Relaxed structures from a DFT study of the gas-phase reaction WCl5 + cyclo[OSiH2OSiH2OSiH2OSiH2] → W(OSiH2OSiH2OSiH2OSiH2Cl)Cl4; second reactant: a molecular model of a siloxane ring of four Si, surface modeled: silica

They can include metastable forms and fragments. Learned potentials proposed many of the starting structures.

A free molecule (5 Cl, 8 H, 4 O, 4 Si and 1 W atoms, doublet), relaxed in ωB97X-D3(BJ):
22
pbc="F F F"
W -2.019 0.56 0.634
Cl -2.334 -0.306 2.729
Cl -1.766 2.688 1.546
Cl -1.994 -1.632 -0.23
Cl -4.189 0.879 0.137
O -1.272 1.088 -0.951
Si -0.474 0.557 -2.314
H -0.07 1.77 -3.049
H -1.405 -0.303 -3.069
O 0.855 -0.247 -1.849
Si 1.411 -1.738 -1.449
H 2.813 -1.828 -1.9
H 0.557 -2.768 -2.077
O 1.392 -1.919 0.174
Si 0.777 -1.295 1.532
H 1.846 -1.06 2.519
H -0.297 -2.123 2.077
O 0.16 0.258 1.174
Si 1.121 1.646 1.143
H 1.157 2.244 2.482
H 0.709 2.517 0.041
Cl 3.021 1.011 0.7

The reactants' complex (5 Cl, 8 H, 4 O, 4 Si and 1 W atoms, doublet), relaxed in ωB97X-D3(BJ):
22
pbc="F F F"
W 1.001 2.487 -0.617
Cl 1.227 2.126 -2.903
Cl 2.517 0.847 -0.18
Cl 2.429 4.211 -0.651
Cl -0.911 3.64 -1.047
Cl 0.634 2.711 1.658
O 0.675 -2.18 1.176
Si 0 -2.941 -0.1
H 1.08 -3.615 -0.85
H -1.051 -3.881 0.344
O -0.732 -1.83 -1.069
Si -0.247 -0.459 -1.809
H -1.193 -0.122 -2.883
H 1.152 -0.604 -2.216
O -0.394 0.749 -0.611
Si -1.627 0.605 0.56
H -2.707 -0.121 -0.136
H -2.054 1.94 0.981
O -1.071 -0.265 1.803
Si 0.203 -1.141 2.351
H -0.271 -1.901 3.527
H 1.339 -0.257 2.671
